Computed values

Crystal  Symmetry  Case  Functional  Remark  Surface energy σ [J m-2]
CaZn2GaAl  Imm2  (100) surface, 12.2 Å film  mBEEF  doubtful: it includes the strain energy of another functional's geometry  1.1
Cs5H4Br  C2/m  (100) surface, 13.2 Å thick  r²SCAN  -  0.2
ordered Sc0.25In0.5Al0.25N  I-4  (100) surface, 7.2 Å thick  GGA-PBEsol  -  2.9
TaZr2Ge2  P4/mbm  (100) surface, 3.5 Å thick  WC  doubtful: it includes the strain energy of another functional's geometry  2.5
AgBa5  P4/mmm  (110) surface, 8.8 Å thick  r2SCAN+SOC  -  0.3
bismuth pyrotitanate  C2/m  (110) surface, 5.6 Å thick  vdW-DF3-opt2  doubtful: it includes the strain energy of another functional's geometry  0.8
SnPbK2As2  P3m1  (11-20) surface, 8.4 Å thick  BLYP  -  0.3
AgLa3O6  P2/m  (110) surface, 9.5 Å thick  r2SCAN+D3(BJ)-ATM  doubtful: it includes the strain energy of another functional's geometry  0.9